DFT results

## AuAg4Sn (space group C2/m)
MACE-MPA-0 (machine-learned potential) results
bulk modulus K: 76 GPa

## Hf3Si4C7 (space group R3m)
SevenNet-0 (machine-learned potential) results
bulk modulus K: 192 GPa

## Ag3TaS3Te (space group R3m)
PET-MAD-S 1.6 (machine-learned potential) results
bulk modulus K: 20 GPa

## Ag2AuIn (space group P4/mmm)
HSE06 results
bulk modulus K: 94 GPa

## Pb5SeTe4 (space group C2/m)
PBEsol results
bulk modulus K: 46 GPa

## In2GaAl2As5 (space group I-4m2)
PET-MAD-S 1.6 (machine-learned potential) results
bulk modulus K: 62 GPa

## NiGe (space group P2_13)
r2SCAN results
bulk modulus K: 150 GPa

## BiSbIn2O6 (space group R3)
PBEsol results
bulk modulus K: 67 GPa

## ZrPtGe (space group P6_3mc)
PET-OMat-S (machine-learned potential) results
bulk modulus K: 139 GPa

## TiNbMn4 (space group F-43m)
SevenNet-0 (machine-learned potential) results
bulk modulus K: 199 GPa

## NbTaW2Si2 (space group Fmm2)
HSE06 results
bulk modulus K: 261 GPa

## Be2Si2As3P (space group C2)
PET-OMat-S (machine-learned potential) results
bulk modulus K: 80 GPa

## ZrWMo2Si8 (space group P4/mmm)
PBEsol results
bulk modulus K: 195 GPa

## LiCuZnSnS2Se2 (space group P1)
PBEsol results
bulk modulus K: 54 GPa

## RbKZrF6 (space group P312)
PBEsol results
bulk modulus K: 17 GPa

## Y3Rh2In (space group P4/mmm)
PET-OMAD-S (machine-learned potential) results
bulk modulus K: 83 GPa

## ZrGaAl2 (space group I4/mmm)
HSE06 results
bulk modulus K: 110 GPa

## SnSc4S7 (space group P-3m1)
LDA results
bulk modulus K: 48 GPa

## Na2CdPb (space group F-43m)
PET-OMAD-S (machine-learned potential) results
bulk modulus K: 26 GPa

## AgCuHgSiS4 (space group I-4)
PET-MAD-S 1.6 (machine-learned potential) results
bulk modulus K: 67 GPa

## AgCu2Pt (space group P-6m2)
PET-OMAD-S (machine-learned potential) results
bulk modulus K: 163 GPa

## Mg3Mn3Se4Te2 (space group P3m1)
PBEsol results
remark: not the ground state
bulk modulus K: 44 GPa

## RhAlI6 (space group C2)
LDA results
bulk modulus K: 22 GPa

## Ti3VC2N2 (space group P4mm)
PET-OMAD-S (machine-learned potential) results
bulk modulus K: 267 GPa

## BaSrGa4O8 (space group P-31m)
MACE-MPA-0 (machine-learned potential) results
bulk modulus K: 87 GPa

## ReSSe (space group F-43m)
PBEsol results
bulk modulus K: 95 GPa

## Pd4AuSn (space group C2)
PBEsol results
bulk modulus K: 180 GPa

## Ca3LaCd4Si4 (space group C2/m)
PBEsol results
bulk modulus K: 53 GPa

## Sn6SiC (space group P3m1)
optB88-vdW results
bulk modulus K: 42 GPa

## NbW3 (space group P4/mmm)
LDA results
bulk modulus K: 299 GPa

## Zr2Ti3Ir (space group R-3m)
PBEsol results
bulk modulus K: 147 GPa

## FePb2 (space group Fmmm)
PBEsol results
bulk modulus K: 68 GPa